Simulation summary

[r2SCAN+D4] Hg2 I1 O1 (C2/m): magnetization M = 0.0 μ_B/atom
[r2SCAN] Li5Ni3O8 (P-1): crystallographic density Dx = 4.45 g/cm³, energy relative to competing phases = 95 meV/atom, cohesive energy = 4.33 eV atom⁻¹, density of states at the Fermi energy = 0.20 per eV per atom
[r2SCAN] C2 Na2 (Pa3̄): high-frequency dielectric constant ε∞ (r2SCAN) = 2.49
[r2SCAN+D4] Bi3 Ir1 Rh2 Zr3 (Cc): crystallographic density Dx = 10.95 g/cm³, energy relative to competing phases = 0 meV/atom
[r2SCAN] Cl5 Mn1 Rb2 (P4/mmm): crystallographic density Dx = 2.74 g/cm³, energy relative to competing phases = 1 meV/atom, cohesive energy = 3.27 eV atom⁻¹
[r2SCAN+U] Mn1 O8 Sn1 Sr4 (P4/mmm): average volume per atom = 14 Å³ per atom
[r2SCAN] Zn2PbSb2 (I4cm): crystallographic density Dx = 7.47 g/cm³, energy relative to competing phases = 24 meV/atom, cohesive energy = 2.20 eV atom⁻¹, density of states at the Fermi energy = 0.212 per eV per atom
[HSE06] Ag2 Cd1 O2 (P4₁2₁2): calculated E_gap = 1.1 eV
[HSE06] H7 P3 Si4 (R3): calculated Eg^dir = 3.98 eV
[r2SCAN] Al1 Co3 Mn4 (Amm2): magnetization M = 1.2 μ_B/atom
[r2SCAN] Au1 P1 Sr2 (P2₁/m): crystallographic density Dx = 5.85 g/cm³, cohesive energy = 3.63 eV atom⁻¹
[r2SCAN] La1 Mn6 O12 Si1 (R3̄): average volume per atom = 10 Å³ per atom
[r2SCAN] Ba1 Ca1 O6 Tc2 (Cmcm): maximum atomic magnetic moment μ_max = 1.48 μB, μ_0M_s = 0.00 T, energy change from FM to the most stable non-FM ordering = -339 meV per magnetic atom
[HSE06+D3] AgAuS (Cmcm): formation energy from the elements = -0.1 eV atom⁻¹
[r2SCAN] Ca1 Cs1 Rb1 Si4 (P2₁/m): calculated E_gap = 1.8 eV
[r2SCAN+rVV10] Al2 Ga6 S9 (P3m1) (remark: the crystal is unstable): energy change ΔE on losing sulfur as a solid = 1.52 eV per S atom
[PBE] Fe2 K1 S3 (Cmcm): calculated E_gap = 0.6 eV
[r2SCAN+U+rVV10] I4 Mn1 Ti1 (R3̄m): magnetization M = 0.0 μ_B/atom
[r2SCAN+U] F6 K2 Ni1 Pd1 (Fm3̄m): average volume per atom = 14 Å³ per atom
[r2SCAN] Cs1 Cu1 O2 (Cmcm): crystallographic density Dx = 4.33 g/cm³, energy relative to competing phases = -82 meV/atom, cohesive energy = 3.71 eV atom⁻¹
[r2SCAN] YScS2 (R-3m): average volume per atom = 19 Å³ per atom
[r2SCAN] Li2SrCaF6 (P21/m): crystallographic density Dx = 3.71 g/cm³, energy relative to competing phases = 39 meV/atom, cohesive energy = 5.01 eV atom⁻¹
[r2SCAN] F6 Fe1 Ir1 (R3̄): magnetization M = 0.0 μ_B/atom
[rev-vdW-DF2] F2 H2 Si1 (P4̄3m): crystallographic density Dx = 1.39 g/cm³, energy relative to competing phases = 29 meV/atom